First-principles data

Calculations on LiZn2ScS4 (P3m1) with r²SCAN+rVV10 yield a volume of 19.6 Å³ per atom.
With r2SCAN meta-GGA, we obtain for NdFeSi (P4/nmm) (remark: 4f moments left out) a maximum local magnetic moment of 2.43 μ_B, a magnetization of 0.00 T, a magnitude of the spin polarisation of the Fermi-level density of states of 0.00 % and a FM stabilisation energy against the most favourable competing order of -121 meV per magnetic atom. As measured, it has a saturation moment per atom of 0.467 μB (PbFCl type).
Calculations on an AgAuSe2(001) slab (P42/mmc) with r2SCAN meta-GGA yield a γ_surf of 0.34 J/m².
Calculations on CsTl2Fe3O6 (P21) with r²SCAN+rVV10 yield a formation energy of -1.47 eV per atom.
With r2SCAN meta-GGA, we obtain for a TiW4Si3(101) slab (I4/mcm) an E_vac − EF of 4.46 eV.
With r2SCAN meta-GGA, we obtain for corundum-type Mg4Nb2O9 a shear modulus of 80 GPa and a Young's modulus of elasticity of 206 GPa.
With r2SCAN meta-GGA, we obtain for the (213) surface of Nb2Tc (I4/mmm) a γ_surf of 2.95 J/m².
With TASK, we obtain for beta-vanadyl phosphate a calculated difference between the minimum direct gap and the fundamental gap with the TASK functional of 0.07 eV.
With HSE06 hybrid DFT, we obtain for Li3Fe(O2)3 (P6322) a calculated band-gap energy of 2.32 eV.
With r2SCAN meta-GGA, we obtain for α-Y2TiO5 a volume of 12.9 Å³ per atom.
With r²SCAN+rVV10, we obtain for BAsO3Se (P-1) a net spin moment of 0.00 μB per atom.
With r2SCAN meta-GGA, we obtain for Fe32AsSe8S23 (Cm) a formation energy of -0.49 eV per atom.
With r²SCAN+U, we obtain for a nickel(II) oxide(20-21) slab (P63/mmc) (remark: may be polar) a γ_surf of 1.78 J/m².
With r2SCAN meta-GGA, we obtain for Cu2VO5 (P-1) a maximum local magnetic moment of 0.98 μ_B, a magnetization of 0.00 T, a magnitude of the spin polarisation of the Fermi-level density of states of 0.00 % and a FM stabilisation energy against the most favourable competing order of -24 meV per magnetic atom.
Calculations on BiCu4O3 (P4/nbm) with r²SCAN+rVV10 yield a formation energy of -0.49 eV per atom.
With r²SCAN+rVV10, we obtain for SbAsSe4 (P21/c) a density of 5.28 g cm⁻³, a decomposition energy (negative if stable) of 20 meV per atom and an energy of cohesion of 2.94 eV per atom.
Calculations on CoNi5GeTe2 (I4mm) with r2SCAN meta-GGA yield a volume of 14.9 Å³ per atom.
Calculations on Ag5PO4 (P-1) with r²SCAN+rVV10 yield a decomposition energy (negative if stable) of 15 meV per atom and an energy of cohesion of 4.07 eV per atom.
With HSE06 hybrid DFT, we obtain for Ag6Au2Te3S (Imm2) a calculated band-gap energy of 0.84 eV.
With r²SCAN+D4, we obtain for GeSb2Po2Se2 (R-3m) a net spin moment of 0.00 μB per atom.
Calculations on Cu2PdGeO5 (P-1) with r2SCAN meta-GGA yield a decomposition energy (negative if stable) of 24 meV per atom.
Calculations on mullite-type Bi2Fe4O9 with r2SCAN meta-GGA yield a formation energy of -1.55 eV per atom.
Calculations on Y3Fe5O12 (Ia-3d) with r²SCAN+U yield a calculated direct gap Eg^dir of 2.35 eV. When it is measured, the band gap is 2.8 eV.
Calculations on CoIr2Te4 (Fd-3m) with r2SCAN meta-GGA yield a density of 9.34 g cm⁻³, a decomposition energy (negative if stable) of 77 meV per atom and an energy of cohesion of 4.22 eV per atom.
Calculations on a Ca2SnS4(111) slab (P-4) with r²SCAN+rVV10 yield a γ_surf of 0.57 J/m².
Calculations on NiPd2Zn (P4/mmm) with r2SCAN meta-GGA yield a volume of 13.4 Å³ per atom.
Calculations on KSr5Ti4V2N12 (P4mm) with r2SCAN meta-GGA yield a shear modulus of 55 GPa and a Young's modulus of elasticity of 143 GPa.
Calculations on WZ indium phosphide with AFQMC on cohesion (against r²SCAN+rVV10) yield a change in cohesive energy on going from DFT to auxiliary-field QMC of -0.04 eV per atom.
With HSE06 hybrid DFT, we obtain for BaCrRuH6 (Cc) a calculated band-gap energy of 2.05 eV.
With r2SCAN meta-GGA, we obtain for Cu2SiO5 (P-1) a calculated band-gap energy of 0.67 eV.
Calculations on a Ti9In3O2(11-1) slab (C2/m) with r2SCAN meta-GGA yield a γ_surf of 1.59 J/m².
With r²SCAN+rVV10, we obtain for Co3P4 (P21/m) (spin polarization neglected) a formation energy of -0.40 eV per atom.